{"formula": "NNbTa", "sg": "P3m1", "case": "(11-20) slab, 7.7 Å film", "xc": "GGA-PBE", "electronic density of states near the Fermi level (within about 0.2 eV) [states/eV per atom]": 0.615}
{"formula": "HfO8Zr3", "sg": "I-42m", "case": "Nb_Zr (site 1 of 2), 1 in 6", "xc": "GGA-PBEsol", "calculated widest gap in the density of states around EF [eV]": 3.241, "calculated E_LUMO − E_HOMO [eV]": 0.211}
{"formula": "Al2AsInP2", "sg": "P3m1", "case": "neutral Vac_As, 24-atom cell", "xc": "PBEsol+D3(BJ)", "remark": "doubtful: the moment doesn't fit the electron count, so bands are partly filled on this k-mesh", "calculated E_LUMO − E_HOMO [eV]": 0.000}
{"formula": "O8SiSn3", "sg": "Cmmm", "xc": "GGA-PBE", "a-axis lattice constant [Å]": 6.595, "lattice constant b [Å]": 6.614, "unit-cell edge length c [Å]": 6.214}
{"formula": "Al3Mg5", "sg": "Amm2", "xc": "r²SCAN", "calculated VBM–CBM gap [eV]": 0.00}
{"formula": "monoclinic gallium oxide", "case": "(100) slab, 17.7 Å film", "xc": "RPBE+D3", "E_vac − E_VBM [eV]": 6.79}
{"formula": "ScTiN2", "sg": "P4/mmm", "case": "Al substituting for Sc, 1 in 8", "xc": "optB88-vdW", "remark": "doubtful: it includes the strain energy of another functional's geometry", "substitutional energy [eV]": 1.95}
{"formula": "wurtzite gallium antimonide", "case": "(11-20) slab, 12.8 Å film", "xc": "r²SCAN", "surface energy per unit area [J/m2]": 0.49}
{"formula": "FeB-type HfSi", "sg": "Pnma", "case": "(100) surface, 10.4 Å film", "xc": "rVV10", "vacuum work function [eV]": 3.24}
{"formula": "PbSSeTa", "sg": "P31m", "xc": "MS2", "remark": "doubtful: it includes the strain energy of another functional's geometry", "formation energy per atom [eV atom⁻¹]": -0.78}
{"formula": "Al2GaO6Y", "sg": "R3", "xc": "r²SCAN", "hole effective mass (harmonic mean over directions) [m0]": 2.286}
{"formula": "TaNbC2", "sg": "P-6m2", "case": "neutral B interstitial, 48-atom cell, from the pure elements", "xc": "r²SCAN", "energy of formation [eV]": 2.85}
{"formula": "Cd3MgO4", "sg": "Cm", "case": "(010) slab, 5.3 Å film", "xc": "GGA-PBE", "mean NN distance [Å]": 2.047, "slab thickness between the outermost nuclei [Å]": 3.773, "shortest interatomic contact [Å]": 1.907}
{"formula": "Mg3OS3Zn", "sg": "Amm2", "case": "neutral Vac_Zn, 32-atom cell", "xc": "GGA-PBEsol", "total magnetization of the cell [Bohr magnetons]": 0.002, "largest atomic spin magnetic moment [Bohr magnetons]": 0.000}
{"formula": "half-Heusler PtSnTi", "sg": "F-43m", "case": "neutral Pt_Sn, 24-atom cell, from the pure elements", "xc": "r²SCAN", "energy of formation [eV]": 2.44}
{"formula": "B1 scandium nitride", "case": "(001) slab, 9.0 Å film", "xc": "GGA-PBE", "surface energy per unit area [J/m2]": 1.18}
{"formula": "L12 MnNi3", "case": "(111) slab, 6.1 Å film", "xc": "GGA-PBEsol", "mean NN distance [Å]": 2.451, "slab thickness between the outermost nuclei [Å]": 4.155, "shortest interatomic contact [Å]": 2.445}
{"formula": "ScTaO4", "sg": "Cmc21", "xc": "SevenNet-0 (machine-learned potential)", "formation energy per atom [eV atom⁻¹]": -3.12}
{"formula": "La2PtAu", "sg": "Amm2", "case": "Sr substituting for La (next to 3 Au and 4 Pt), 25% Sr", "xc": "r2SCAN+rVV10", "electronic density of states near the Fermi level (within about 0.4 eV) [states/eV per atom]": 0.696}
{"formula": "Pt2CuAl", "sg": "Pmmm", "case": "neutral Cu vacancy, under +1% of biaxial strain in the (100) plane ({110} on the underlying tetragonal axes), 32-atom cell", "xc": "GGA-PBE", "average outward relaxation of the first-neighbor shell around the defect [Å]": -0.034, "maximum atomic displacement in the host lattice [Å]": 0.057}
{"formula": "BiTeI", "sg": "P3m1", "case": "sheet, 1 layer", "xc": "PBE+D3(BJ)", "formation energy per atom [eV atom⁻¹]": -0.40}
{"formula": "α-lithium gallate", "case": "(11-20) slab, 7.3 Å film", "lab value": "bulk LiGaO2 (Pna21): band gap 5.2 eV", "xc": "WC", "calculated VBM–CBM gap [eV]": 2.50}
{"formula": "vacancy-ordered double perovskite cesium hexachlorogermanate", "case": "Al_Ge, 1 in 4", "xc": "GGA-PBE", "total magnetization of the cell [Bohr magnetons]": 0.996, "largest atomic spin magnetic moment [Bohr magnetons]": 0.108}
{"formula": "MoN2Ti3", "sg": "Imm2", "xc": "GGA-PBEsol", "remark": "doubtful: it includes the strain energy of another functional's geometry", "formation energy per atom [eV atom⁻¹]": -1.24}